Simulation summary

| Crystal | Space group | Method | Result |
|---|---|---|---|
| BaMo2O3(PO4)(P2O7) | Cc | r2SCAN+U | elastic constant C46 -11.4 GPa |
| Y4GeSb2As | P2/m | r2SCAN+rVV10 | absorption cross section per unit volume of a small sphere in water from 400 to 700 nm 16 μm²/μm³; absorption cross section per unit volume of a small sphere in water from 700 to 1350 nm 11 μm²/μm³ |